UAlBa2O6 (Fm-3m, No. 225) was studied in r2SCAN+U, where its mean electron effective mass equals 4.70 electron masses.
Cd3K2Te4 (Pnma, No. 62) was studied in r2SCAN+rVV10, where its calculated least direct gap with spin-orbit coupling equals 1.80 eV.
Sc3AuN (Imma) was studied in r²SCAN (remark: metallic, and in good metals electrons carry most of the heat), where its bulk over shear modulus equals 2.09, its longitudinal sound speed equals 5.57 km/s, its transverse sound speed equals 3.01 km/s, its mean sound speed equals 3.36 km/s, its Debye temperature equals 390 K and its minimum lattice thermal conductivity equals 0.98 W/(m K).
Zn2Pd2Zr (C2/m, No. 12) was studied in r²SCAN, where its colour CIELAB (L*) equals 79, its colour CIELAB (a*) equals 0.00, its colour CIELAB (b*) equals 6 and its colour CIELAB (C*) equals 6.
C12H16N4O6S (P21, No. 4) was studied in r²SCAN, where its r2SCAN gap without the coupling equals 3.57 eV.
Within r²SCAN, Ga2PdV (P4/mmm, No. 123) is found to have a colour CIELAB (L*) of 79, a colour CIELAB (a*) of 0.00, a colour CIELAB (b*) of 2 and a colour CIELAB (C*) of 2.
Within r²SCAN, Ga3Pt4Ba2Ge (P-4m2, No. 115) is found to have an interband ε2 (0.5 eV) of 70, an interband ε2 (0.75 eV) of 38, an interband ε2 (1 eV) of 39, an interband ε2 (1.25 eV) of 31, an interband ε2 (1.5 eV) of 21 and an interband ε2 (2 eV) of 15.
In the lab, MnGa2O4 (spinel, Fd-3m) shows an ordered moment of 3.6 μB (for Mn, Mn2+ on tetrahedral A sites, neutron diffraction). Within r2SCAN+U, MnGa2O4 (Imma) is found to have a largest spin moment within a sphere of 4.17 μB and a best other order less best altermagnet of -5.5 meV per magnetic atom.